Calculated properties

## Ga2Ni3Sb2(001) surface (space group C2/m, #12), 10.3 Å film
LDA results
calculated band gap: 0.0 eV

## Cl5INa6 (space group Cmmm, #65), neutral sodium vacancy defect (site 1 of 4), 24-atom cell
PBE+D4 results
M_tot per cell: 1 μ_B
max. atomic spin moment ms: 0.355 μ_B

## Ti5Ga4 (space group P63/mcm), In substituting for Ga (9-fold site), 1 in 16
PBEsol results
D(E) averaged from about 0.4 eV below to about 0.4 eV above EF: 1.012 states/eV per atom

## Al2PSb(11-20) surface (space group P3m1, #156), 6.1 Å film
PBE results
calculated minimum vertical band gap: 0.815 eV

## As4P3I3 (space group Cm)
PET-OMat-S+D3(BJ) (machine-learned potential) results
lowest Γ-point phonon frequency excluding acoustic modes (imaginary reported as negative): 40.17 cm-1

## SnGeO4 (space group Cmmm), (010) surface, 13.3 Å film
PBE results
E_vac − E_CBM: 6.6 eV

## ZnGa2S4 (zinc thiogallate), two-dimensional (2D) nanosheet
PBE+D3 results
VBM depth below vacuum: 5.1 eV

## NaBiS2 (space group R-3m), (11-20) surface, 12.2 Å film
PBE+D3(BJ) results
E_vac − E_CBM: 2.9 eV

## Al2CS (space group R3m, #160)
r2SCAN results
hole effective mass (harmonic mean over directions): 0.501 m_e

## GeO8Si3(010) surface (space group Cmmm, #65), 9.1 Å film
PBEsol+D3(BJ) results
VBM depth below vacuum: 7.5 eV

## LiAlF4, (110) film, about 9 Å thick
r2SCAN results
VBM depth below vacuum: 10.1 eV

## Zn3Ag (space group Imm2)
PBE+D3(BJ) results
D(E) averaged from about 0.4 eV below to about 0.4 eV above EF: 0.212 states/eV per atom